Computed values

r²SCAN ΔSCF gives an In atom (with a share of the trapped electrons; neighbours O at 2.13, 2.23, 2.25 and 2.53 Å; nearest metal In at 2.96 Å; 1.79 Å from the defect) at an O vacancy (charge 0; the missing O was bonded to 4 In; nearest metals In at 1.8 Å, In at 2.1 Å, In at 2.2 Å, In at 2.8 Å and In at 3.5 Å) in amorphous indium gallium zinc oxide with an atomic ratio of In:Ga:Zn = 4:1:1 (remark: not checked against measurements; a learned potential made the glass; includes a lasting rearrangement of the glass) an In 3d BE shift vs. mean In BE of the defect-free film of -0.25 eV. r²SCAN ΔSCF gives an In atom (with a share of the trapped electrons; neighbours O at 2.08, 2.11 and 2.18 Å; nearest metal Ga at 2.71 Å; 1.66 Å from the defect) at an O vacancy (charge 0; the missing O was bonded to 2 In and 1 Ga; nearest metals Ga at 1.5 Å, In at 1.7 Å, In at 2.5 Å, Ga at 2.8 Å and Zn at 3.1 Å) in amorphous indium gallium zinc oxide with an atomic ratio of In:Ga:Zn = 2:3:1 (remark: not checked against measurements; a learned potential made the glass) an In 3d BE shift vs. mean In BE of the defect-free film of -0.29 eV. r²SCAN ΔSCF gives an In atom (neighbours O at 2.07, 2.07, 2.12, 2.13 and 2.19 Å; nearest metal Zn at 2.92 Å; 2.51 Å from the defect) at interstitial H (charge +1; as a hydroxyl; nearest metals Ga at 2.5 Å, In at 2.5 Å, Ga at 2.8 Å, Zn at 2.9 Å and In at 2.9 Å) in amorphous indium gallium zinc oxide with an atomic ratio of In:Ga:Zn = 2:1:3 (remark: not checked against measurements; a learned potential made the glass; without the cell's charged background, about 0.2 eV higher per unit of positive charge) an In 3d BE shift vs. mean In BE of the defect-free film of 0.11 eV.